First-principles data

wurtzite AlN (P63mc), Mg on Al's site next to Si on Al's site, charge +1, spin 1/2, about C1 symmetry, nucleus: Al with 4 N at 1.89 to 1.90 Å, 2.87 Å from the atom with the most spin
functional: PBEsol on HSE06 geometries
net spin on the atom (in its Voronoi cell): -0.002 electrons

alpha-germanium, ruthenium substitutional, at the measured lattice, charge -1, spin 1/2, about C3v symmetry, nucleus: Ge with 4 Ge at 2.44 to 2.45 Å, 10.16 Å from the atom with the most spin, mean of 3 alike
functional: PBEsol on HSE06 geometries
remark: sensitive to the k-mesh
net spin on the atom (in its Voronoi cell): 0.008 electrons